## hydroxylated anatase TiO2(001) at a terminal OH coverage of 4.7 nm⁻², surface O atom (bonded to Ti, and to Si of the adsorbate; 0.4 Å above the adsorbate-free surface's top heavy atom) beside reacted SiH2I2 (split into H2ISi (on O) and I (on Ti)), coverage 0.78 per nm²
PBEsol ΔSCF on r²SCAN+rVV10 geometries results
remark: its lab check passed, but had no case like this; the real surface's full reconstruction is left out; other products may be lower
EB(O 1s) (adsorbate-free surface E_vac = 0, calibrated to one experimental line): 536.13 eV
ΔBE(O 1s) vs. the substrate peak: 0.44 eV

## amorphous Al2O3 surface with OH at an areal density of 7.2 nm⁻², surface O atom (bonded to Al, and to W of the adsorbate; 0.5 Å below the adsorbate-free surface's top heavy atom) beside the adsorbed product of the step O-H* + WF6 → O-WF5* + HF, coverage 0.90 per nm²
PBEsol ΔSCF on r²SCAN+rVV10 geometries results
remark: its lab check passed, but had no case like this; one small patch, and a learned potential made the glass; the surface is metastable, as it has a lower form; the product may have lower forms
EB(O 1s) (adsorbate-free surface E_vac = 0, calibrated to one experimental line): 537.06 eV
ΔBE(O 1s) vs. the substrate peak: 1.02 eV

## fluorinated (-111) surface of monoclinic HfO2 with 18.3 F atoms per nm², O atom (bonded to C, and to Hf of the surface) of intact adsorbed acetone, coverage 0.76 per nm²
HSE06 ΔSCF on r²SCAN+rVV10 geometries results
remark: its lab check passed, but had no case like this; the surface is metastable, as it has a lower form; a bond of the surface opens
EB(O 1s) (adsorbate-free surface E_vac = 0, calibrated to one experimental line): 539.46 eV
ΔBE(O 1s) vs. the substrate peak: 1.51 eV

## silanol-terminated SiO2 (α-cristobalite, (101) face) with 4.9 single ≡Si–OH sites per nm², O atom (in C4H12NO3Si; bonded to 2 O; accepting an H bond from O) of the adsorbed product of the step O-SiH2(NEt2)* + O3 → O-SiH2(NEtCHMe-OOOH)* (earlier: SiH2(NEt2)2 binds at O-H and loses NEt2 as HNEt2), coverage 0.61 per nm²
r²SCAN ΔSCF on r²SCAN+rVV10 geometries results
remark: its lab check passed, but had no case like this; the product may have lower forms; less sure, as electrons probably drifted into a level that the hole pulls down
EB(O 1s) (adsorbate-free surface E_vac = 0, calibrated to one experimental line): 540.62 eV
ΔBE(O 1s) vs. the substrate peak: 2.65 eV
O 1s core-level shift from the substrate line (final-state part only): -0.73 eV